amorphous-phase InGaZnO₄, In atom (neighbours O at 2.11, 2.11, 2.14, 2.17 and 2.20 Å; nearest metal Ga at 3.07 Å; 4.45 Å from the defect) at an O vacancy (charge +1; the missing O was bonded to 1 In, 1 Ga and 1 Zn; nearest metals Zn at 1.9 Å, Ga at 2.0 Å, In at 2.6 Å, Ga at 2.6 Å and In at 2.9 Å); LAK on r2SCAN geometries (remark: a learned potential made the glass; it may ionize in a larger cell; this form is never the stable one in HSE06); s-like net spin within the atom's PAW radius: 0.003 electrons; α minus β p-electron population in the atom's PAW sphere: 0.002 electrons; l = 2 spin population in the atom's PAW augmentation sphere: 0.001 electrons
aqueous cleavage of the In-N bond of In(OH)2(H2O)-NHIn(OH)2(H2O) (a cluster model of InN) by H2O2 (keeping its O-O bond), 3 further explicit waters, etchant at 1 mol/L, a path on which the metal first binds the new group; ωB97M-V/C-PCM//B3LYP-D4 (remark: this method missed its lab check; includes the metal's uptake of water; the metal may hold too few waters; forms with a further bridge, which can be much lower, were left out); G(reactant complex) − G(separated reactants) at 25 °C: -45.6 kJ/mol; Gibbs energy of activation for TS1 measured from the separated reactants (In-O formation and H transfer, 25 °C): -11.7 kJ/mol; Gibbs free energy change from the separated reactants to the bond-intact intermediate bearing a new non-water ligand on the metal center at 25 °C: -46.3 kJ/mol; free energy of the second transition state (In–N bond breaking) relative to the isolated reactants at 25 °C: 29.9 kJ/mol; ΔG(separated reactants → product complex) at 25 °C: -35.5 kJ/mol